Computed values

rigid-ion Morse (force field) predicts that MgZnTi2O6 (R3) (+0.5% biaxial strain in the (0001) plane) has a strain energy E_s of 0.661 meV per atom and a mean in-plane normal stress in the tension-positive convention of 2.011 GPa.
DFT-PBEsol predicts that cubic strontium titanium trioxide (+1.6% biaxial strain in the (110) plane) has a strain energy E_s of 6.518 meV per atom and a mean in-plane normal stress in the tension-positive convention of 5.665 GPa.
PET-MAD-S 1.6 (machine-learned potential) gives delta-WN (P-6m2) (+1% biaxial strain in the (0001) plane) a strain energy E_s of 3.275 meV per atom and a mean in-plane normal stress in the tension-positive convention of 5.002 GPa.
DFT-PBEsol predicts that ordered Ga0.125Al0.875 (Cmmm) (-3% uniaxial strain along [010]) (remark: doubtful: the k-mesh, or the interpolation on it, may be too coarse) has a strain energy E_s of 4.728 meV per atom and a uniaxial stress σ (positive in tension) of -3.723 GPa.
MACE-MPA-0 (machine-learned potential) gives NbW2 (Fmmm) (+2.4% biaxial strain in the (001) plane, other dimensions held) a strain energy E_s of 38.83 meV per atom and a mean in-plane normal stress in the tension-positive convention of 14.34 GPa.
PBE+D3(BJ) gives ordered In0.75Ga0.25Se (P3m1) (+1.5% uniaxial strain along [1-100], other dimensions held) a strain energy E_s of 1.223 meV per atom and a uniaxial stress σ (positive in tension) of 0.975 GPa.
GFN1-xTB (tight binding) gives ordered Sn0.4Si0.6 (Cm) (+2% biaxial strain in the (001) plane, other dimensions held) a strain energy E_s of 9.751 meV per atom and a mean in-plane normal stress in the tension-positive convention of 2.914 GPa.
DFT-PBE predicts that ordered Mg0.5Zn0.5O (R-3m) (-1.2% uniaxial strain along [0001]) has a strain energy E_s of 1.236 meV per atom and a uniaxial stress σ (positive in tension) of -3.139 GPa.
PET-OMat-S (machine-learned potential) gives ordered Sn0.5Ge2.5N4 (R-3m) (+1% uniaxial strain along [1-100]) a strain energy E_s of 1.171 meV per atom and a uniaxial stress σ (positive in tension) of 3.482 GPa.
WC predicts that Al2PAs (P-4m2) (+4.5% shear strain between [100] and [001]) has a strain energy E_s of 7.534 meV per atom and a shear stress τ of 2.478 GPa.
PET-OMAD-S+D3(BJ) (machine-learned potential) gives SiO2 (silicon(IV) oxide) (Pccn) (+1% biaxial strain in the (100) plane) a strain energy E_s of 1.596 meV per atom and a mean in-plane normal stress in the tension-positive convention of 1.892 GPa.
PW91 gives a two-dimensional structure of MoTe2 (molybdenum(IV) telluride) (+3% biaxial strain in its plane) a strain energy E_s of 19.43 meV per atom and a mean in-plane stress (σ_xx + σ_yy)/2 (negative in compression) of 2.748 N/m.
WC predicts that BaGeF6 (barium fluorogermanate) (R-3m) (+2.4% biaxial strain in the (0001) plane) has a strain energy E_s of 4.956 meV per atom and a mean in-plane normal stress in the tension-positive convention of 2.154 GPa.
DFT-PBEsol gives ordered Ge0.375Si0.625 (Pmm2) (+4.5% biaxial strain in the (001) plane) a strain energy E_s of 36.83 meV per atom and a mean in-plane normal stress in the tension-positive convention of 5.859 GPa.
rev-vdW-DF2 predicts that RuO4 (ruthenium tetraoxide) (C2/c) (+1.5% biaxial strain in the (100) plane) has a strain energy E_s of -0.002 meV per atom and a mean in-plane normal stress in the tension-positive convention of 0.312 GPa.
DFT-PBE gives a two-dimensional structure of BiInSe3 (+1.6% biaxial strain in its plane) a strain energy E_s of 3.927 meV per atom and a mean in-plane stress (σ_xx + σ_yy)/2 (negative in compression) of 1.307 N/m.
GFN1-xTB (tight binding) predicts that zinc-blende GaN (F-43m) (+1.5% uniaxial strain along [111], other dimensions held) has a strain energy E_s of 1.690 meV per atom and a uniaxial stress σ (positive in tension) of 2.754 GPa.
PET-OMAD-S (machine-learned potential) gives AuCu2 (P-3m1) (-3% uniaxial strain along [0001], other dimensions held) a strain energy E_s of 9.622 meV per atom and a uniaxial stress σ (positive in tension) of -7.876 GPa.
MACE-MPA-0 (machine-learned potential) gives NiPd2PtSi4 (Pm) (+2% uniaxial strain along [100]) a strain energy E_s of 2.957 meV per atom and a uniaxial stress σ (positive in tension) of 3.278 GPa.
DFT (r2SCAN) predicts that C7Ta4Ti2W (Cm) (-2.4% biaxial strain in the (001) plane) has a strain energy E_s of 27.20 meV per atom and a mean in-plane normal stress in the tension-positive convention of -17.18 GPa.
rev-vdW-DF2 gives GeSb2S4 (R3m) (-2.4% biaxial strain in the (0001) plane, other dimensions held) a strain energy E_s of 11.14 meV per atom and a mean in-plane normal stress in the tension-positive convention of -3.258 GPa.
PBE+D3 gives ordered CdSe0.5Te0.5 (P3m1) (+3% biaxial strain in the (0001) plane) a strain energy E_s of 11.26 meV per atom and a mean in-plane normal stress in the tension-positive convention of 1.974 GPa.
DFT (LDA) gives BC2N (Pmm2) (+4.5% uniaxial strain along [010], other dimensions held) a strain energy E_s of 31.33 meV per atom and a uniaxial stress σ (positive in tension) of 36.58 GPa.
DFT-PBE predicts that a two-dimensional structure of Se6Sn2Ti (+3% uniaxial strain along a shortest lattice vector) has a strain energy E_s of 1.840 meV per atom and a 2D uniaxial stress σ (positive in tension) of 0.862 N/m.
rigid-ion Morse (force field) gives manganese metagermanate ilmenite (+2.4% biaxial strain in the (0001) plane) a strain energy E_s of 15.51 meV per atom and a mean in-plane normal stress in the tension-positive convention of 9.540 GPa.
DFT-PBE gives NiSi8Ti7 (Cm) (-4.5% biaxial strain in the (001) plane, other dimensions held) a strain energy E_s of 71.58 meV per atom and a mean in-plane normal stress in the tension-positive convention of -19.02 GPa.
DFT (r2SCAN) gives CsCuBr3 (C2221) (-1% biaxial strain in the (010) plane) a strain energy E_s of 0.662 meV per atom and a mean in-plane normal stress in the tension-positive convention of -0.291 GPa.
PET-OMat-S (machine-learned potential) predicts that La2LuO6Y (Pm) (+1.6% biaxial strain in the (100) plane, other dimensions held) has a strain energy E_s of 6.789 meV per atom and a mean in-plane normal stress in the tension-positive convention of 4.373 GPa.
MACE-MPA-0 (machine-learned potential) gives AlInO3 (R3) (-1% biaxial strain in the (0001) plane) a strain energy E_s of 2.868 meV per atom and a mean in-plane normal stress in the tension-positive convention of -4.015 GPa.
r²SCAN+rVV10 gives alpha-tin(II) oxide (+3% biaxial strain in the (001) plane, other dimensions held) (remark: doubtful: it includes the strain energy of another functional's geometry) a strain energy E_s of 38.03 meV per atom.
rigid-ion Morse (force field) gives theta-aluminum(III) oxide (+2.25% shear strain between [001] and [010]) a strain energy E_s of 0.970 meV per atom and a shear stress τ of 1.551 GPa.
GFN1-xTB (tight binding) predicts that a two-dimensional structure of BN (boron nitride) (+2.25% biaxial strain in its plane) has a strain energy E_s of 29.49 meV per atom and a mean in-plane stress (σ_xx + σ_yy)/2 (negative in compression) of 7.321 N/m.